RPBE//r2SCAN+rVV10 run on LaF₃(0001), ligand transfer F* + Al(CH3)3 → CH3* + AlF(CH3)2, which hands CH3 to a top La atom (originally bonded to 9 F; already with 1 CH3 in place of as many F), surface area of 1.33 nm² per cell (remark: not checked against measurements; the ligand ends on another atom) finished: reaction energy (from the separated reactants to the separated products) = 0.96 eV, desorption energy of the gaseous product = -0.07 eV
RPBE//rev-vdW-DF2 run on the reaction AlH2(CH3)* → AlH2* + CH3* on Al/Cu-terminated η2-CuAl(001) (axes b < c < a) (remark: this method puts whole depositions too far uphill) finished: reaction energy (each species adsorbed separately) = 0.27 eV
ωB97M-V//r2SCAN+rVV10 run on bare anatase TiO₂ (101) slab, reaction AlMe2* → AlMe* + Me* (further dissociation; following AlMe3 → AlMe2* + Me*; the grafted Al is bonded to two O of the surface), A = 1.16 nm² per surface cell (remark: not checked against measurements) finished: reaction energy = 0.46 eV, reaction energy (to the product, at the best site found) = 0.08 eV
r2SCAN+rVV10 run on (011̄2) face of α-AlF₃ after addition of one AlF₃ formula unit, ligand transfer F* + Zn(acac)2 → acac* + ZnF(acac), which hands acac to the added Al atom (originally bonded to 5 F), surface area of 1.92 nm² per cell (remark: not checked against measurements; the product has a lower form) finished: reaction energy (from the separated reactants to the separated products) = 0.30 eV
optB88-vdW//rev-vdW-DF2 run on the reaction cyclo[C(CHC)CH(O)CHCHCH]* → cyclo[C(CHC)CH(O)CHCCH]* + H* on Rh(100) (remark: not checked against measurements) finished: reaction energy (each species adsorbed separately) = 0.61 eV
rev-vdW-DF2 on r2SCAN+rVV10 geometries run on fluorosilicate glass (SiOF) with 7% F (modelled as Si36F8O68), reaction Si-O + H2S → Si-SH + H-O of one molecule with one Si-O bond, at one 1.63 Å bond picked for a low product, with the attacked Si bonded to 4 O, and the leaving O to 2 Si at an angle of 128° to the bond (remark: the same calculation in r2SCAN+rVV10 missed its lab check on reaction energies; the glass is a bond-switching model) finished: reaction energy (from the free gas and the empty glass, negative if favourable) = -0.01 eV
rev-vdW-DF2//r2SCAN+rVV10 run on Cl-terminated Si₀.₅Ge₀.₅(100)-(2×1) with one Cl per dimer atom, etch step (*Si)SiCl3 + HCl(g) → *SiH + SiCl4(g) (HCl breaking the last Si-Si back bond; once the site has reacted with 2 HCl), starting coordination of the Si site: 3 Cl at 2.04, 2.04, 2.04 Å + 1 Si at 2.38 Å, scissile bond 2.38 Å, A_cell = 1.22 nm² (remark: not checked against measurements; includes the strain of a crowded layer; may include the relief of strain in an etched pit; one random arrangement of the alloy) finished: reaction energy (from the separated reactants to the separated products) = -1.07 eV, reaction energy (from the separated reactants to the adsorbed products, before desorption) = -1.49 eV, desorption energy of the gaseous product = 0.42 eV
optB88-vdW//rev-vdW-DF2 run on Si₃H₈* → SiH₃SiH₂SiH₂* + H* on Br-precovered, Si-terminated TaSi₂(101̄2) (7.9 Br/nm²), in-plane cell area 1.53 nm² (remark: not checked against measurements; the surface itself rearranges; an adsorbed state may be short-lived; it may split as it lands; the layer rearranges into a higher form than its reference, and a lower one may exist; the layer has a lower arrangement that the search missed; may include a further rebuilding of the surface) finished: reaction energy (each species adsorbed separately) = 0.15 eV
rev-vdW-DF2//r2SCAN+rVV10 run on hydroxylated m-HfO₂(1̄11) with 2.3 terminal and 2.3 bridging OH per nm², reaction O-H* + NbCl5 → O-NbCl4* + HCl (first ligand exchange), in-plane supercell area of 1.31 nm² (remark: not checked against measurements; other bonds change too) finished: reaction energy (from the separated reactants to the adsorbed products, before desorption) = -1.98 eV
r2SCAN+rVV10//rev-vdW-DF2 run on reaction TaCp(NH)* → TaCpN* + H* on N-terminated ε-TaN(10-11) (remark: this method puts whole depositions too far uphill) finished: reaction energy (each species adsorbed separately) = -0.71 eV
r2SCAN+rVV10//rev-vdW-DF2 run on reaction CoO(EtCp)* → CoO* + (EtCp)* on Co(0001) (remark: this method puts whole depositions too far uphill) finished: reaction energy (each species adsorbed separately) = 0.33 eV
r2SCAN+rVV10 run on H/InN(0001), reaction NH2(g) + H* → NH3(g) (abstraction by a radical) at a surface In atom, θ_H = 0.75 ML, cell area 1.30 nm² (remark: not checked against measurements; its electronic state is in doubt) finished: reaction energy (from the separated reactants to the separated products) = -2.28 eV, reaction energy (from the separated reactants to the adsorbed products, before desorption) = -3.79 eV, desorption energy of the gaseous product = 1.51 eV